First-principles data

- tetragonal (P42/nmc) HfO2 with La on 12.5% of the cation sites and compensating vacancies on 3.12% of the O sites, with the dopants filling adjacent cation planes in turn, normal to the polar phase's a axis, stress-free, Hf28La4O62 cell: r2SCAN+rVV10 (remark: the tetragonal cell is distorted, and is tetragonal only on average) cell volume normalized per cation site 34.22 Å³
- wurtzite GaN with Be on 16.7% of the cation sites and Hf on 16.7% of the cation sites, stress-free, one quasi-random Ga32Be8Hf8N48 cell, uniform polarization reversal through the layered hexagonal structure: r2SCAN+rVV10 volume per cation site at the transition state 22.30 Å³, saddle-point c/a ratio 1.437, calculated bandgap energy (at the transition state) 1.60 eV
- Li-Al codoped zincblende ZnO with 16.7% and 16.7% of the cations replaced, respectively, zero stress, one Zn32Li8Al8O48 special quasirandom structure (SQS): r2SCAN+rVV10 cell volume normalized per cation site 22.26 Å³
- wurtzite Zn0.67Mg0.33O doped with Al (4.17% of cation sites), charge-compensated by cation vacancies (2.08% of cation sites), stress-free, single Zn29Mg16Al2O48 special quasirandom structure, lowest-barrier path found without constraints for polarization reversal in 48 formula units: r2SCAN+rVV10 volume per cation site at the transition state 22.39 Å³, saddle-point c/a ratio 1.355, calculated bandgap energy (at the transition state) 2.07 eV